DFT results

r2SCAN gives Sr3BiRhO6 (R-3c) (at 300 K) a κ_L of 3.3 W/m-K, a k_L (no isotope scattering) of 3.3 W/m-K, a phonon thermal conductivity κ_ph in grains of size 100 nm of 2.5 W/m-K, a lattice thermal diffusivity of 1.4 mm²/s, an isochoric heat capacity per unit volume of 2.42 MJ/(m³ K) and a heat-capacity-weighted anharmonic linewidth-to-frequency ratio in percent of 2.5.
r2SCAN+rVV10 gives AgGe2AsSe6 (C2/c) (at 300 K) a lattice thermal conductivity κ_L in the a direction of 0.47 W/m-K, a κ_L,b of 0.28 W/m-K and a c-axis phonon thermal conductivity k_ph of 0.59 W/m-K.
r2SCAN+U predicts that NiScF5 (C2/c) (at 300 K) has a lattice thermal conductivity κ_L in the a direction of 5.3 W/m-K, a κ_L,b of 2.9 W/m-K and a c-axis phonon thermal conductivity k_ph of 2.8 W/m-K.
r2SCAN+rVV10 gives Y2Te2S (Ibam) (at 300 K) a lattice thermal conductivity κ_L in the a direction of 1.7 W/m-K, a κ_L,b of 2.1 W/m-K and a c-axis phonon thermal conductivity k_ph of 1.7 W/m-K.